First-principles data

Q: What does r²SCAN give for Y3InS6 (Pnnm)?
A: The nearest neighbours (In–S) is 2.45 Å and the nearest neighbours (Y–S) is 2.73 Å.

Task: estimate the r²SCAN+rVV10 result for BaYSe2F (P4/mmm).
Answer: nearest neighbours (Y–F) 2.17 Å, nearest neighbours (Y–Se) 2.78 Å and nearest neighbours (Ba–Se) 3.53 Å

Q: What does r²SCAN give for TiPt4Al3 (Pmma)?
A: The nearest neighbours (Pt–Al) is 2.65 Å and the nearest neighbours (Ti–Pt) is 2.70 Å.

Task: estimate the r²SCAN+rVV10 result for NaCeTe2 (R-3m).
Answer: nearest neighbours (Ce–Te) 3.20 Å and nearest neighbours (Na–Te) 3.25 Å